amorphous SiO2 (4.1 F nm⁻²), ligand transfer F* + HCl → Cl* + HF, which hands Cl to a top Si atom (originally bonded to 3 O and 1 F), 1.45 nm² cell / r2SCAN+rVV10 (remark: one patch of a glass that a learned potential made) / ZPE(TS) − ZPE(adsorbed state): -0.05 eV / zero-point contribution to the energy of the transition state above the separated reactants: -0.01 eV / zero-point vibrational energy correction to the adsorption energy before reaction: 0.04 eV / difference in zero-point vibrational energy between the separated products and the separated reactants: 0.03 eV
Si(100)-(2×1)-H with singly H-terminated dimer atoms, reaction Si-H* + SiMe3(NC4H8) → Si-SiMe3* + pyrrolidine (ligand exchange on a hydrogen-ended surface), 1.18 nm² cell / r2SCAN+rVV10 / change in activation energy on including ZPE, with the adsorbed state as the initial state: 0.10 eV / zero-point vibrational contribution to the energy of the activated complex, relative to the separated reactants: 0.10 eV / ΔE_ZPE of adsorption, prior to reaction: 0.00 eV / zero-point vibrational contribution to the energy of reaction, from isolated reactants to isolated products: 0.11 eV